Calculated properties

GaP with 1×10¹⁷ cm⁻³ Cd at +0.5% strain by VASP (r2SCAN) (remark: the next with an even envelope) => spacing to the next energy level 29.0 meV
Hg-doped InP (1×10¹⁶ cm⁻³) under +0.6% strain by VASP (r2SCAN) (remark: the next with an even envelope) => spacing to the next energy level 29.1 meV
Si with 4×10¹⁴ cm⁻³ Ga at +0.32% strain by effective-mass theory with HSE06 parameters and dopant level (remark: the next with an even envelope) => spacing to the next energy level 23.2 meV
InP containing 1.1×10¹⁵ zinc atoms per cm³ and subjected to +0.51% strain by effective-mass theory with HSE06 parameters and dopant level (remark: the next with an even envelope) => spacing to the next energy level 24.5 meV
silicon strained by +0.11% and containing 5.7×10¹⁴ arsenic atoms per cm³ by VASP (PBEsol) (remark: the next with an even envelope) => spacing to the next energy level 5.94 meV
GaAs with 1×10¹³ cm⁻³ Si at +0.44% strain by VASP (r2SCAN) (remark: the next with an even envelope) => spacing to the next energy level 17.6 meV
GaAs (dopant: Ge, doping level: 1×10¹⁴/cm³, strain: +0.3%) by VASP (r2SCAN) (remark: the next with an even envelope) => spacing to the next energy level 12.3 meV